DFT results

WMoSi2 [Imm2]; rMS-RPBEl; V/N 14.7 Å^3/atom
Rh3P2 [P-4m2]; HSEsol; density of states N(E) averaged over approximately EF ± 0.2 eV 0.326 states/eV per atom
tetragonal MoNb2Ru3 [P4/mmm]; PET-OMat-S (machine-learned potential); elastic stiffness coefficient c44 51.02 GPa; ν_VRH 0.390; polycrystalline longitudinal sound velocity 5.461 km s⁻¹; isotropic aggregate VS 2.316 km s⁻¹; elastic Debye temperature θD 311.4 K
TaSe2 [R-3m], +2.25% shear strain between [1-100] and [11-20]; rev-vdW-DF2; density of states N(E) averaged over approximately EF ± 0.2 eV 0.559 states/eV per atom; mean carrier speed at the Fermi energy 4.839 10⁵ m/s; energy difference ΔE with respect to the unstrained lattice 1.939 meV per atom; τ_shear 1.192 GPa
orthorhombic TiCrMo [Imma]; MS-B86bl; V/N 15.0 Å^3/atom
Rb3TeF [Pm-3m], +2% biaxial strain in the (001) plane; GGA-PBEsol; lowest optical phonon frequency at Γ (imaginary shown as negative) 42.78 cm⁻¹
tetragonal Ag2ZnBr4 [I-4]; HSE06 hybrid DFT; calculated bandgap energy 3.36 eV
LaAuGa2 [R-3m], +3% biaxial strain in the (0001) plane; PET-MAD-S 1.6 (machine-learned potential); V/N 22.8 Å^3/atom